Computed values

crystal & space group & method & remark & total magnetic moment per atom [Bohr magnetons per atom] \\
\hline
MoMnP$_{2}$ & P-3m1 & DFT (PBEsol) & - & 0.38 \\
Hf$_{2}$CrCN$_{2}$ & I4/mmm & DFT (PBEsol) & not the ground state & 0.36 \\